Calculated properties

Task: estimate the PBEsol result for the (112̄0) surface plane of wurtzite aluminum phosphide (space group P6₃mc, no. 186) (t_film = 5.8 Å).
Answer: mean distance to the nearest neighbour 2.330 Å, distance between the film's outermost nuclei 4.212 Å and shortest distance between two atoms 2.304 Å

Task: estimate the rev-vdW-DF2 result for a sheet of CdSiSeTe2 (space group R3m) (1 layer).
Answer: mean distance to the nearest neighbour 2.780 Å, height between the outermost atoms 6.872 Å and lattice constant a 3.829 Å

Task: estimate the PBE result for the (101̄0) surface plane of AuMg₅ (space group R32, no. 155) (t_film = 7.7 Å).
Answer: mean distance to the nearest neighbour 2.795 Å, distance between the film's outermost nuclei 7.020 Å and shortest distance between two atoms 2.713 Å

Q: What does PBEsol give for a (11-20) film of TaN (about 7 Å thick, with V for the outermost Ta)?
A: The mean distance to the nearest neighbour is 2.084 Å, the height between the outermost atoms is 5.428 Å and the distance from a replaced site to the nearest atom of the rest of the film is 1.957 Å.